DFT results

a shorted capacitor of polar (Pca21) Hf0.5Zr0.5O2 (001) between Mo(110) electrodes, 8 cation planes thick, ordered alloy, bcc Mo strained to fit the film, abrupt single-domain model, polarization counted from cubic fluorite, with Sr in place of all the outermost cations and 1 O removed for each outermost cation at its top interface
functional: LDA on r²SCAN+rVV10 geometries
remark: not checked against measurements
ΔΦ_Bn (mean of top and bottom interfaces, up minus down polarization): 0.35 eV
areal energy difference ΔE/A (polarised up minus polarised down): -0.19 J m⁻²

Pt(111)/w-Al₀.₆₇Sc₀.₃₃N(0001)/Pt(111) capacitor in short circuit, 8 cation planes thick, ordered alloy with zigzag chains of the rarer cation, fcc Pt strained to fit the film, abrupt single-domain model, with Al in place of the metal of the electrode's first plane at its top interface
functional: RPBE on r²SCAN+rVV10 geometries
remark: not checked against measurements; an electrode reconstructed
ΔΦ_Bn (mean of top and bottom interfaces, up minus down polarization): -0.55 eV
areal energy difference ΔE/A (polarised up minus polarised down): 3.93 J m⁻²

Mo(110)/w-Al₀.₆₇Sc₀.₃₃N(0001)/Mo(110) capacitor in short circuit, 8 cation planes thick, ordered alloy with zigzag chains of the rarer cation, bcc Mo strained to fit the film, abrupt single-domain model, with Al in place of the metal of the electrode's first plane at its top interface
functional: PBEsol on r²SCAN+rVV10 geometries
remark: not checked against measurements; an electrode reconstructed
ΔΦ_Bn (mean of top and bottom interfaces, up minus down polarization): 0.09 eV
areal energy difference ΔE/A (polarised up minus polarised down): -0.04 J m⁻²

RuAl/Hf₀.₅Zr₀.₅O₂/RuAl capacitor (polar Pca2_1 (001) film, (110) electrodes, short-circuited), 8 cation planes thick, ordered alloy, CsCl-type RuAl strained to fit the film, abrupt single-domain model, polarization counted from cubic fluorite, with 1/2 F added for each outermost cation at its top interface
functional: RPBE on r²SCAN+rVV10 geometries
remark: not checked against measurements
ΔΦ_Bn (mean of top and bottom interfaces, up minus down polarization): 0.27 eV
areal energy difference ΔE/A (polarised up minus polarised down): -0.29 J m⁻²

a shorted capacitor of polar (Pca21) Hf0.5Zr0.5O2 (001) between Ti-ended TiN(111) electrodes, 8 cation planes thick, ordered alloy, rock-salt TiN strained to fit the film, abrupt single-domain model, polarization counted from cubic fluorite, with 1/2 O removed and 1/2 F added for each outermost cation at its top interface
functional: r²SCAN+rVV10
remark: not checked against measurements
ΔΦ_Bn (mean of top and bottom interfaces, up minus down polarization): 0.18 eV
areal energy difference ΔE/A (polarised up minus polarised down): -0.19 J m⁻²
top-electrode voltage at which both polarization states are equally stable (to first order): 0.19 V

short-circuited Ru(0001)/Hf₀.₅Zr₀.₅O₂(111)/Ru(0001) capacitor with a polar Pca2_1 film, 6 cation planes thick, ordered alloy, hcp Ru strained to fit the film, abrupt single-domain model, polarization counted from cubic fluorite, with In in place of all the outermost cations and 1/2 O removed for each outermost cation at its top interface
functional: r²SCAN+rVV10
remark: not checked against measurements
ΔΦ_Bn (mean of top and bottom interfaces, up minus down polarization): 0.05 eV
areal energy difference ΔE/A (polarised up minus polarised down): -0.70 J m⁻²
top-electrode voltage at which both polarization states are equally stable (to first order): 1.01 V

MFM capacitor at 0 V (ferroelectric: Pca21 Hf₀.₅Zr₀.₅O₂ (111), both electrodes: Pt (111)), 6 cation planes thick, ordered alloy, fcc Pt strained to fit the film, abrupt single-domain model, polarization counted from cubic fluorite, with Si in place of all the outermost cations at its top interface
functional: TASK on r²SCAN+rVV10 geometries
remark: not checked against measurements; an electrode reconstructed; rough, as the potential in the film isn't linear
ΔΦ_Bn (mean of top and bottom interfaces, up minus down polarization): -1.07 eV

shorted capacitor of polar (Pca21) Hf0.5Zr0.5O2 (001) on Ti-ended TiN(111) and under Pd(111), 8 cation planes thick, ordered alloy, rock-salt TiN and fcc Pd strained to fit the film, abrupt single-domain model, polarization counted from cubic fluorite
functional: PBEsol on r²SCAN+rVV10 geometries
remark: not checked against measurements; the top electrode is strained by up to 5.4%
ΔΦ_Bn (mean of top and bottom interfaces, up minus down polarization): 0.94 eV
areal energy difference ΔE/A (polarised up minus polarised down): -2.04 J m⁻²

short-circuited Rh(001)/PbZr₀.₅Ti₀.₅O₃(001)/Rh(001) capacitor with a tetragonal P4mm film, 16 cation planes thick, ending in (Zr,Ti)O2 below and PbO above, ordered alloy, fcc Rh strained to fit the film, single domain
functional: TASK on r²SCAN+rVV10 geometries
remark: not checked against measurements; the electrode is strained by up to 6.0%; an interface reacted
ΔΦ_Bn (mean of top and bottom interfaces, up minus down polarization): 0.47 eV

short-circuited Ru(0001)/ZrO₂(111)/Ru(0001) capacitor with a polar Pca2_1 film, 6 cation planes thick, hcp Ru strained to fit the film, abrupt single-domain model, polarization counted from cubic fluorite, with 1/2 O added for each outermost cation at its top interface
functional: LDA on r²SCAN+rVV10 geometries
remark: not checked against measurements
ΔΦ_Bn (mean of top and bottom interfaces, up minus down polarization): -0.04 eV
areal energy difference ΔE/A (polarised up minus polarised down): -0.54 J m⁻²

a shorted capacitor of polar (Pca21) HfO2 (001) between Mo(110) electrodes, 8 cation planes thick, bcc Mo strained to fit the film, abrupt single-domain model, polarization counted from cubic fluorite, with 1/2 H added for each outermost cation at its top interface
functional: r²SCAN+rVV10
remark: not checked against measurements
ΔΦ_Bn (mean of top and bottom interfaces, up minus down polarization): 0.00 eV
areal energy difference ΔE/A (polarised up minus polarised down): -0.14 J m⁻²
top-electrode voltage at which both polarization states are equally stable (to first order): 0.11 V